| compound | space group | case | functional | remark | result |
|---|---|---|---|---|---|
| tetragonal MoGaO4(110) slab | I41md | 6.9 Å thick film | HSE03 | - | maximum local spin moment 0.802 Bohr magnetons |
| trigonal MoRu6Co3 | P3m1 | Au_Ru (site 4 of 6), 16.7% Au-doped | PBEsol | - | D(E) averaged from about 0.4 eV below to about 0.4 eV above E_F 1.074 states/eV per atom; spin polarization P close to the Fermi level -7.02 %; total spin moment m_s of the cell 3.541 Bohr magnetons; maximum local spin moment 1.439 Bohr magnetons |
| MgRuGa | - | (100)-oriented film, ≈10-Å-thick layer with the outermost Ga substituted by Zn, indices in the ordered crystal's lattice basis | HSE06 | doubtful | vacuum work function 4.26 eV |
| Sr2Bi2O2S3 | C2/m | - | MACE-MPA-0 (machine-learned potential) | - | V/N 23.6 Å3/atom |